Calculated properties

PW91 run on hexagonal Mo₃TiN₄ (P-6m2), neutral v_Ti center, vs. pure elements, 32 atoms/cell (remark: doubtful: it includes the strain energy of another functional's geometry) finished: E_f = 2.99 eV